HSE06 ΔSCF on r2SCAN+rVV10 geometries gives an O atom (bonded to H and C, and to Ga of the surface; donating an H bond to O) of intact adsorbed EtOH on amorphous InGaZnO4 with 6.9 OH per nm² (coverage 0.86 per nm²) (remark: not checked against measurements; one small patch, and a learned potential made the glass; the surface is metastable, as it has a lower form) a core-level O 1s binding-energy shift (relative to O bonded to H and C in gaseous EtOH) of -1.22 eV.
DFT (r2SCAN) predicts that an O atom (bonded to 2 In and 2 Zn at 1.97 to 2.17 Å) in amorphous phase of In-Ga-Zn-O with 4:2:3 cation stoichiometry (quenched sample no. 2, free of defects) (remark: such values missed their lab check; a learned potential made the glass; the sign means little, as η is near 1) has a C_Q (e²qQ/h) of ¹⁷O of 2.09 MHz and an electric field gradient asymmetry parameter of 0.91.